Simulation summary

LiDy2Rh (space group Fm-3m), (100)-oriented surface, same orientation, cut at a different position by DFT-PBEsol => γ_surf 1.2 J/m²
AlSbAs2 (space group Pnma), (001)-oriented surface by r²SCAN+rVV10 => γ_surf 0.3 J/m²
Hg2Ta3Se6 (space group P-3m1), (0001)-oriented surface by r²SCAN+rVV10 => γ_surf 0.2 J/m²
molybdenum phosphide (space group P-6m2), (10-10)-oriented surface by DFT-r2SCAN => γ_surf 2.3 J/m²
LiIn3AlP3TeS (space group Imm2), (011)-oriented surface by r²SCAN+rVV10 => γ_surf 0.7 J/m²
zirconium monosilicide (space group I41/amd), (001)-oriented surface by DFT-r2SCAN => γ_surf 2.1 J/m²
LuCuZn2Te4 (space group R3m), (11-20) surface by r²SCAN+rVV10 => γ_surf 0.5 J/m²
RbCuS (space group P63/mmc), (11-21) surface by DFT-r2SCAN => γ_surf 0.3 J/m²
FeAlO2(OH)2 (space group Pmn21), (001)-oriented surface by r²SCAN+rVV10 (remark: may be polar) => γ_surf 1.2 J/m²
2H-NaTaS2, (0001)-oriented surface by DFT-r2SCAN => γ_surf 0.8 J/m²
Cd5Si2As6 (space group P212121), (201)-oriented surface by r²SCAN+rVV10 (remark: perhaps lowered by a distortion) => γ_surf 0.5 J/m²
TiV2Mo6 (space group P-31m), (20-21) surface by DFT-r2SCAN => γ_surf 3.1 J/m²
CsAgCdTeSe (space group Pnma), (111) surface by r²SCAN+rVV10 => γ_surf 0.5 J/m²
RbPbNb3WO12 (space group R3m), (10-11)-oriented surface, same orientation, cut at a different position by DFT-r2SCAN => γ_surf 0.9 J/m²
lithium metavanadate (space group R3c), (11-23)-oriented surface by DFT-PBEsol => γ_surf 0.7 J/m²
Gd2Mn2O7 (space group Fd-3m), (110)-oriented surface by DFT-r2SCAN (remark: may be polar) => γ_surf 1.4 J/m²